Computed values

VCoAs (001) surface (Pnma), 10.3 Å thick film / LDA / net moment 0.10 μB per atom
Co<sub>4</sub>NiCu<sub>2</sub> (11-20) surface (R-3m), 6.2 Å thick film / mTASK / net moment 1.21 μB per atom
Pd<sub>2</sub>Ni (001) surface (I4/mmm), 21.8 Å thick film / WC / net moment 0.49 μB per atom
FePd2Ni6 (C2/m), (010) surface, 7.1 Å film / PBEsol / net moment 0.87 μB per atom
PrCd2, (10-10) film, about 9 Å thick, with Li for the outermost Cd / PBEsol / net moment 1.03 μB per atom
Mn<sub>3</sub>Cu<sub>4</sub>Ge<sub>2</sub>, thin (10-10)-oriented layer, thickness: approx. 12 Å, indexing: ordered cell, substitution: Au for outermost Cu / PBEsol / net moment 1.06 μB per atom
PtFeO<sub>2</sub> (11-20) surface (R-3m), 6.9 Å thick film / PBEsol / net moment 0.50 μB per atom
Fe<sub>2</sub>Al (100) surface (I4/mmm), 4.3 Å thick film / PBEsol / net moment 1.70 μB per atom